Simulation summary

DyPtBi (space group F-43m) by PBE → largest single-site spin moment (m_max) 4.666 μ_B
AlInO₃ (space group R3c, No. 161) by SevenNet-0+D3(BJ) (machine-learned potential) (remark: without LO-TO splitting) → highest optical phonon frequency at Γ 670 cm⁻¹